r²SCAN+rVV10 predicts that EuPbS$_{2}$ (R$\bar{3}$m) has a net spin moment of 1.75 μ_B/atom.

MACE-MPA-0 (machine-learned potential) predicts that BaSr$_{2}$Ru$_{3}$O$_{9}$ (P4/mmm) (-1% uniaxial strain along [100]) has a V/N of 12.8 A^3/atom.

LDA (VWN) predicts that CoNi$_{2}$Cu$_{3}$ (Pmmm) has an electronic DOS in a window of about ±0.2 eV centered on the Fermi energy of 0.857 states/eV per atom, a spin polarization near the Fermi level of -54.95 % and a maximum spin magnetic moment on a single atom of 1.708 Bohr magnetons.

DFT (PBEsol) predicts that CuGaSn$_{2}$O$_{6}$ (Pmm2) has a heat of formation of -1.26 eV/atom.

DFT (PBEsol) predicts that NaScMn2O6 (I-42m) (remark: not the ground state) has a net spin moment of 0.60 μ_B/atom.

DFT (PBEsol) predicts that Nb$_{6}$WC$_{2}$N$_{5}$ (P3m1) (+1.5% biaxial strain in the (0001) plane) has an electronic DOS in a window of about ±0.4 eV centered on the Fermi energy of 0.306 states/eV per atom, an E(ε) − E(0) of 10.48 meV/atom and an average in-plane stress (σ$_{xx}$ + σ$_{yy}$)/2 (tensile > 0) of 10.43 GPa.

DFT-LDA predicts that ordered MoTe$_{0.5}$S$_{1.5}$ (Cm) (+2% uniaxial strain along [001]) has a m$_{h}$* (harmonic average over directions) of 0.826 m0.

Measurements on unstrained Cu2O (Pn-3m) find a density of 6 g/cm³ (293 to 298 K). r2SCAN meta-GGA predicts that Cu$_{2}$O (Pn$\bar{3}$m) (+1.2% biaxial strain in the (001) plane) has a calculated density of 6.140 g/cc, a mean distance to the closest neighbouring atom of 1.846 Å, a min. Cu–1NN distance of 1.846 Å, a longest Cu–neighbour distance in the first coordination sphere of 1.846 Å and an ε$_{zz}$ (z normal to the (001) plane) of -2.047 %.